{"compound": "tetragonal HoPO₄", "space_group": "I4₁/amd, No. 141", "method": "DFT-r2SCAN", "electron density of states mass [m_e]": 3.8, "effective density of conduction states at 300 K [per cm³]": 1.9e+20, "distance to the next conduction band [eV]": 0.05, "hole mass [m_e]": 3.0, "hole density of states mass [m_e]": 4.2, "effective density of valence states at 300 K [per cm³]": 2.1e+20}